Compound	Symmetry	Functional	Remark	Bulk modulus [GPa]
PbNb₂O₆	C2/m, No. 12	DFT-PBEsol	-	95
MoAs₂	C2/m, No. 12	DFT (r2SCAN)	-	150
Cu₃Ge	Pm3̄m, No. 221	DFT-PBEsol	-	152
Ba₂CaSe₃	P3̄m1, No. 164	PET-OMat-S (machine-learned potential)	-	39
Ba₂CaB₂O₆	R3̄m, No. 166	DFT-PBEsol	doubtful: the cell is unstable against strain in DFT	88
TaNi6Si4	P-6m2	PET-OMat-S (machine-learned potential)	-	194
RbNaSe	P4/nmm, No. 129	DFT-PBEsol	-	21
PdInSb	P3m1, No. 156	SevenNet-l3i5 (machine-learned potential)	doubtful: it relaxed to a cell whose proportions differ from the given one's by over 8%	77
Ca₂ZrSnN₄	P2/m, No. 10	vdW-DF-cx	-	161
BaLa₂O₄	Fd3̄m, No. 227	PET-OMat-S (machine-learned potential)	-	85
PbRu2O6	P-31m	DFT-PBEsol	-	96
Mg4TaNbN6	C2	DFT-PBEsol	-	152
CaMgGe	P6₃/mmc, No. 194	DFT (r2SCAN)	-	44
Cs₂Rb₂Au₂HCl	P2/m, No. 10	PET-OMat-S (machine-learned potential)	-	10
CsVS₂	C2/c, No. 15	PET-OMat-S (machine-learned potential)	-	15
YLiSTe	R3̄m, No. 166	HSE12	-	50
Cd₄TeSe₃	P4̄3m, No. 215	PET-OMAD-S (machine-learned potential)	-	48
MgLu3O	Pm-3m	PET-OMAD-S (machine-learned potential)	-	76
KIrSe₂	R3m, No. 160	DFT-PBEsol	-	62
KNaCu₂Se₂	P3̄m1, No. 164	DFT-PBEsol	-	42
ScTaC₂	R3m, No. 160	SevenNet-0 (machine-learned potential)	doubtful: the cell is unstable against strain in DFT	204
TaAl	Cmmm	DFT (r2SCAN)	-	168
InAl₅P₃Sb₃	P3m1, No. 156	MACE-MPA-0 (machine-learned potential)	-	64
ZnZr₂Sn	I4/mmm, No. 139	MACE-MPA-0 (machine-learned potential)	-	93
BaZnAuGa₂	Imm2, No. 44	PET-OMat-S (machine-learned potential)	-	51
Cu₅NiSn₂	I4/mmm, No. 139	hybrid DFT (HSE06)	-	120
ZnWF6	P312	DFT-PBEsol	-	57
Sr₂IrCd	Cm, No. 8	MACE-MPA-0 (machine-learned potential)	-	20
Rb2TeBrCl5	Cm	SevenNet-l3i5 (machine-learned potential)	-	8
Y₂MnCo₂	Immm, No. 71	MACE-MPA-0 (machine-learned potential)	-	81
Ca₄SiGeO₈	F222, No. 22	MACE-MPA-0 (machine-learned potential)	-	94
Lu2Ga2SiGe3O14	C2/m	SevenNet-0 (machine-learned potential)	-	213